When a $\mathrm{As_{Ge}}$-$\mathrm{Si_{Ge}}$ pair in rutile germania (P4$_{2}$/mnm) (charge 0, spin 1/2, about C2v symmetry, nucleus: O with 3 Ge at 1.88 to 1.90 Å, 4.34 Å from the atom with the most spin, mean of 2 alike) is calculated with r2SCAN on HSE06 geometries (remark: this charge is never the stable one), the ¹⁷O NQCC is 7.86 MHz and the ∫(ρ↑ − ρ↓) dV over the atom's Voronoi cell is 0.009 electrons.

When a $\mathrm{C_{O}}$-$\mathrm{Hf_{Zr}}$ pair in m-zirconium dioxide (charge +3, spin 1/2, on the O site with 3 Zr at a mean 2.09 Å, about C1 symmetry, nucleus: O with 4 Zr at 2.10 to 2.32 Å, 4.22 Å from the atom with the most spin) is calculated with r2SCAN on HSE06 geometries, the ¹⁷O NQCC is 0.72 MHz and the ∫(ρ↑ − ρ↓) dV over the atom's Voronoi cell is 0.016 electrons.

When a $\mathrm{Ga_{Hf}}$-$\mathrm{V_{O}}$ pair in ordered Hf$_{0.5}$Zr$_{0.5}$O$_{2}$ (Pc) (polar orthorhombic phase, Hf and Zr in alternate (001) planes, charge -2, spin 1/2, on the O site with 2 Hf and 1 Zr at a mean 2.11 Å, about C1 symmetry, nucleus: O with 2 Zr at 2.10 to 2.15 Å and 1 Hf at 2.14 Å, 4.08 Å from the atom with the most spin) is calculated with r2SCAN on HSE06 geometries, the ¹⁷O NQCC is -1.23 MHz and the ∫(ρ↑ − ρ↓) dV over the atom's Voronoi cell is 0.015 electrons.

We ran r2SCAN on HSE06 geometries on the $\mathrm{Au_{Al}}$ defect in α-aluminum oxide (R$\bar{3}$c) (charge +1, spin 1/2, about C1 symmetry, nucleus: O with 3 Al at 1.86 to 2.00 Å and 1 Au at 1.97 Å, 1.97 Å from the atom with the most spin) and found that its ¹⁷O NQCC is -7.59 MHz and its ∫(ρ↑ − ρ↓) dV over the atom's Voronoi cell is 0.024 electrons.

We ran r2SCAN on HSE06 geometries on the $\mathrm{Ag_{Hf}}$ defect in monoclinic hafnia (charge -2, spin 1/2, about C1 symmetry, nucleus: O with 3 Hf at 2.13 to 2.19 Å and 1 Ag at 2.23 Å, 2.23 Å from the atom with the most spin) and found that its ¹⁷O NQCC is -1.55 MHz and its ∫(ρ↑ − ρ↓) dV over the atom's Voronoi cell is 0.117 electrons.

When the $\mathrm{Hg_{Si}}$ defect in quartz (silicon dioxide) (P3$_{2}$21) (charge -1, spin 1/2, about C2 symmetry, nucleus: O with 1 Si at 1.58 Å and 1 Hg at 2.20 Å, 2.2 Å from the atom with the most spin, mean of 2 alike) is calculated with DFT-HSE06 (remark: the sign means little, as η is near 1), the ¹⁷O NQCC is -5.31 MHz and the quadrupolar asymmetry parameter η$_{Q}$ is 0.94.

We ran r2SCAN on HSE06 geometries on the $\mathrm{Ir_{Ti}}$ defect in rutile (titania) (charge 0, spin 1/2, about C2h symmetry, nucleus: O with 3 Ti at 1.95 to 1.98 Å, 4.08 Å from the atom with the most spin, mean of 4 alike) and found that its ¹⁷O NQCC is 1.35 MHz and its ∫(ρ↑ − ρ↓) dV over the atom's Voronoi cell is 0.002 electrons.

When the $\mathrm{Tc_{Ti}}$ defect in tetragonal STO (I4/mcm) (charge 0, spin 3/2, about C1 symmetry, nucleus: O with 2 Ti at 1.88 to 2.04 Å and 2 Sr at 2.66 to 2.70 Å, 4.4 Å from the atom with the most spin) is calculated with r2SCAN on HSE06 geometries (remark: some of the distortion may be the host's own), the ¹⁷O NQCC is -0.81 MHz and the ∫(ρ↑ − ρ↓) dV over the atom's Voronoi cell is 0.006 electrons.

When a $\mathrm{Fe_{Ga}}$-$\mathrm{Mg_{Ga}}$ pair in monoclinic gallium(III) oxide (charge +1, spin 3/2, on the Ga site with 6 O at a mean 2.00 Å and the Ga site with 6 O at a mean 2.00 Å, about C1 symmetry, nucleus: O with 1 Fe at 1.86 Å and 2 Ga at 1.89 to 1.91 Å, 1.86 Å from the atom with the most spin) is calculated with r2SCAN on HSE06 geometries (remark: the ground state is unsure), the ¹⁷O NQCC is 6.52 MHz and the ∫(ρ↑ − ρ↓) dV over the atom's Voronoi cell is 0.079 electrons.

When a $\mathrm{Ag_{Zn}}$-$\mathrm{Li_{Zn}}$ pair in zincite (zinc(II) oxide) (charge 0, spin 1, about Cs symmetry, nucleus: O with 3 Zn at 1.95 to 1.99 Å and 1 Ag at 2.12 Å, 2.12 Å from the atom with the most spin, mean of 2 alike) is calculated with r2SCAN on HSE06 geometries, the ¹⁷O NQCC is -1.51 MHz and the ∫(ρ↑ − ρ↓) dV over the atom's Voronoi cell is 0.157 electrons.

We ran r2SCAN on HSE06 geometries on a $\mathrm{In_{Sn}}$-$\mathrm{N_{O}}$ pair in rutile stannic oxide (P4$_{2}$/mnm) (charge +3, spin 1/2, about C1 symmetry, nucleus: O with 1 N at 1.36 Å and 2 Sn at 2.24 Å, 1.36 Å from the atom with the most spin) and found that its ¹⁷O NQCC is -12.2 MHz and its ∫(ρ↑ − ρ↓) dV over the atom's Voronoi cell is 0.089 electrons.

We ran r2SCAN on HSE06 geometries on a $\mathrm{Na_{Mg}}$-$\mathrm{V_{Mg}}$ pair in cubic magnesia (Fm$\bar{3}$m) (charge +1, spin 2, about C2v symmetry, nucleus: O with 5 Mg at 2.06 to 2.09 Å, 3.04 Å from the atom with the most spin, mean of 2 alike) and found that its ¹⁷O NQCC is -2.12 MHz and its ∫(ρ↑ − ρ↓) dV over the atom's Voronoi cell is 0.234 electrons.